Task: estimate the r2SCAN+rVV10 result for the reaction SiH4(g) + Cl* → H* + SiH3Cl(g) (exchange with a surface group; the two bonds swap partners) at a surface Si atom on chlorine-terminated Si(001)-2×1 surface, in-plane strain +3.0% (positive = tensile) (in-plane supercell area 2.51 nm²).
Answer: TS distance between the H and Si atoms that become bonded 1.62 Å, TS distance between the Si and Cl atoms that become bonded 2.49 Å, R(H-Si) in the transition-state geometry, bond broken 1.70 Å, R(Si-Cl) in the transition-state geometry, bond broken 2.47 Å and lower-bound estimate of the transition structure's imaginary frequency 304 cm⁻¹